Computed values

| Formula | Space group | Functional | Result |
|---|---|---|---|
| La2Pd17 | R-3m | r2SCAN | interband ε2 (3 eV) 14; interband ε2 (5 eV) 5.9 |
| TmCo4B | P6/mmm | r2SCAN | interband ε2 (3 eV) 14; interband ε2 (5 eV) 6.8 |
| Ga2PtIr | P4/mmm, No. 123 | r2SCAN | interband ε2 (0.5 eV) 29; interband ε2 (0.75 eV) 23; interband ε2 (1 eV) 18; interband ε2 (1.25 eV) 19; interband ε2 (1.5 eV) 18; interband ε2 (2 eV) 14 |
| Sc3CS2 | Immm, No. 71 | r2SCAN | interband ε2 (3 eV) 7.5; interband ε2 (5 eV) 7.5 |
| InPtMgCa | Amm2, No. 38 | r2SCAN | interband ε2 (3 eV) 13; interband ε2 (5 eV) 3.4 |
| GaY4S3 | I4/mmm, No. 139 | r2SCAN | interband ε2 (0.5 eV) 22; interband ε2 (0.75 eV) 14; interband ε2 (1 eV) 15; interband ε2 (1.25 eV) 17; interband ε2 (1.5 eV) 14; interband ε2 (2 eV) 11 |
| YMgAu | P-62m | r2SCAN | interband ε2 (3 eV) 8.0; interband ε2 (5 eV) 6.8 |
| Rh9Y2B6 | P6/mmm, No. 191 | r2SCAN | interband ε2 (0.5 eV) 41; interband ε2 (0.75 eV) 28; interband ε2 (1 eV) 22; interband ε2 (1.25 eV) 17; interband ε2 (1.5 eV) 22; interband ε2 (2 eV) 18 |
| Nb3Sb2S6 | P6_3/mcm, No. 193 | r2SCAN | interband ε2 (3 eV) 12; interband ε2 (5 eV) 11 |
| CuIr6Ru | P4/mmm, No. 123 | r2SCAN | interband ε2 (3 eV) 17; interband ε2 (5 eV) 6.8 |
| CrSi | P213 | r2SCAN | interband ε2 (3 eV) 16; interband ε2 (5 eV) 12 |
| AuHf4GeN2 | P-6m2, No. 187 | r2SCAN | interband ε2 (3 eV) 10; interband ε2 (5 eV) 6.1 |